Computed values

tetragonal In3PAs2 in #119, (100) surface, thickness t = 8.5 Å by PBEsol -> IP 5.0 eV
triclinic Ta2WV3C6 in #2, point defect Ti_V (site 2 of 2), 1 out of 6 by r2SCAN -> energy of substitution -1.3 eV
SrAg2GaSn in Imm2, neutral Ag-on-Ga antisite, 25-atom cell by rev-vdW-DF2 -> DOS near E_F (about ±0.4 eV) 0.420 states/eV per atom
Mg4Au2In in R-3m, neutral Mg interstitial, 28-atom cell, from the pure elements by HSE06 (remark: doubtful: it includes the strain energy of another functional's geometry) -> ΔE_f 0.1 eV
triclinic MgCu3Zn9 in #2, point defect V_Cu⁰ (next to 10 Zn), 26-site supercell, all Δμ = 0 relative to the elemental phases by r2SCAN -> ΔE_f 0.5 eV
In3N2P in P3m1 by TM -> DOS near E_F (about ±0.4 eV) 0.077 states/eV per atom
ScZr4N5 in I4/m, (110) surface, 5.1 Å film by r2SCAN+SOC -> DOS near E_F (about ±0.2 eV) 0.326 states/eV per atom
orthorhombic Cr2NiB2 in #71, (100) surface, thickness t = 10.6 Å by r2SCAN -> work function Φ 4.6 eV
orthorhombic TiRu6Al5 in #65, (010) surface, thickness t = 19.0 Å by r2SCAN+SOC -> work function Φ 4.7 eV
orthorhombic ordered La2PtPdAs1.5P0.5 in #44 by PBEsol -> cell volume per atom 21 Å³ per atom
In2SeS in Pmn21, (100) surface, 10.1 Å film by HISS+SOC -> computed VBM–CBM gap 2.2 eV
SrPt2InSb in P21/m by HSE06 -> DOS near E_F (about ±0.2 eV) 0.436 states/eV per atom